Calculated properties

We ran PBEsol+DMFT on MnFe2PtNi2 (Pm) and found that its maximum PM-phase persistent d-shell moment is 3.432 μB and its largest instantaneous d-shell magnetic moment is 3.615 μB.
When a neutral Er vacancy in ErPd3S4 (Pm-3n) (32-atom cell) is calculated with PBEsol+DMFT, the maximum PM-phase persistent d-shell moment is 0.026 μB and the largest instantaneous d-shell magnetic moment is 0.841 μB.
When a neutral tellurium monovacancy (site 3 of 7) in W2Mo2STe7 (P3m1) (calculated in a cell of 36 atoms) is calculated with PBEsol+DMFT, the maximum PM-phase persistent d-shell moment is 0.158 μB and the largest instantaneous d-shell magnetic moment is 1.831 μB.
We ran PBEsol+DMFT on TiNb2Ga3 (P2/m) and found that its maximum PM-phase persistent d-shell moment is 0.144 μB, its largest instantaneous d-shell magnetic moment is 1.708 μB and its mass enhancement m*/m is 1.144.
When gallium replacing titanium in L12 TiPd3 (1/8 substitution) is calculated with PBEsol+DMFT, the maximum PM-phase persistent d-shell moment is 0.113 μB and the largest instantaneous d-shell magnetic moment is 1.598 μB.
We ran PBEsol+DMFT on the (100) NiAgCu2 surface (I4/mmm) (film thickness 9.3 Å) and found that its maximum PM-phase persistent d-shell moment is 0.654 μB, its largest instantaneous d-shell magnetic moment is 1.006 μB and its mass enhancement m*/m is 2.473.
When zirconium replacing titanium (next to 2 Al, 12 Co and 2 Ti) in Ti2TaCo8Al (Pmm2) (1/4 substitution) is calculated with PBEsol+DMFT, the maximum PM-phase persistent d-shell moment is 0.325 μB and the largest instantaneous d-shell magnetic moment is 1.629 μB.
We ran PBEsol+DMFT on chromium replacing niobium in WC-type niobium nitride (1/18 substitution) and found that its maximum PM-phase persistent d-shell moment is 0.685 μB and its largest instantaneous d-shell magnetic moment is 1.950 μB.
When the (100) ScNiP surface (Pnma) (film thickness 6.3 Å) is calculated with PBEsol+DMFT, the maximum PM-phase persistent d-shell moment is 0.081 μB, the largest instantaneous d-shell magnetic moment is 0.998 μB and the mass enhancement m*/m is 1.102.
We ran PBEsol+DMFT on MgFe6Ge6 (P6/mmm) and found that its maximum PM-phase persistent d-shell moment is 1.024 μB, its largest instantaneous d-shell magnetic moment is 1.925 μB and its mass enhancement m*/m is 2.556.
When VIrCoAl (F-43m) is calculated with PBEsol+DMFT, the maximum PM-phase persistent d-shell moment is 1.230 μB and the largest instantaneous d-shell magnetic moment is 1.854 μB.
We ran PBEsol+DMFT on SrCoZnP (P4/nmm) and found that its maximum PM-phase persistent d-shell moment is 0.288 μB and its largest instantaneous d-shell magnetic moment is 1.409 μB.